## PuRuB4 in Cmmm
PBEsol results
remark: not the ground state
D(E) averaged from about 0.4 eV below to about 0.4 eV above E_F: 0.875 states/eV per atom
spin polarisation in the vicinity of the Fermi level: 69.31 %
maximum site-projected spin moment: 4.116 Bohr magnetons

## Mo3 N4 W1 in C2/m, no. 12, uniaxially strained by +2% along [001], zero transverse strain
r2SCAN results
mean nearest-neighbor separation: 2.170 angstrom
shortest N–X distance (X in the first shell): 2.154 angstrom
longest N–X distance (X = first-shell neighbor): 2.252 angstrom

## As1 Au2 Ga1 Se4 in I-4, no. 82, same cell size and shape as Ag2GaAsSe4
HSE06 results
theoretical VBM–CBM gap: 0.98 eV

## Cl4 Pb1 Rb2 in C2/m, no. 12
PBEsol results
remark: doubtful
directional harmonic mean hole mass ⟨1/m_h*⟩⁻¹: 1.898 m_e

## Au1 Ca1 Zn3 in I4mm, no. 107
r2SCAN results
atomic volume: 19.2 Å³/atom

## Hf1 Y5 Zn6 in Immm, no. 71
PET-MAD-S 1.6 (machine-learned potential) results
Hill-averaged shear modulus G_H: 31.03 GPa
Hill-averaged Young's modulus: 80.53 GPa
isotropic Poisson ratio (VRH): 0.298
aggregate compressional wave velocity V_P: 4.083 km/s
shear sound speed (polycrystalline): 2.191 km/s
Debye temperature (elastic): 261.0 K

## Ba1 Ca1 O1 Sb2 Sr2 in I4mm, no. 107
r2SCAN results
CBM effective mass: 0.24 m_e

## Ga2 Te5 in Cmc21, no. 36
r2SCAN+D3(BJ) results
CBM effective mass: 0.30 m_e

## Sc4FeIr in P4/mmm
PBEsol+DMFT results
highest long-lived on-site d-electron moment in the paramagnetic (PM) phase: 0.092 Bohr magnetons
maximum short-time (τ = 0) d-shell moment: 1.641 Bohr magnetons
quasiparticle mass enhancement: 1.042

## Ga2 Ni1 Pt1 Zr8 in P422, no. 89
r2SCAN results
atomic volume: 19.9 Å³/atom

## Ge1 Ni3 Pd1 Si3 in R3, no. 146
r2SCAN-L results
atomic volume: 12.6 Å³/atom

## gamma-Bi2Sn2O7, +1% equibiaxial strain in (110)
r2SCAN results
atomic volume: 13.8 Å³/atom